hexagonal CrSi$_{2}$, -3% biaxial strain in the (0001) plane, other dimensions held / HSE06 / softest optical mode frequency at q = 0 (negative if unstable) 229.1 cm^-1
HfZrPt$_{2}$S$_{6}$Se$_{2}$ [Cm] / r2SCAN+D3(BJ) / E$_{f}$ -1.17 eV/atom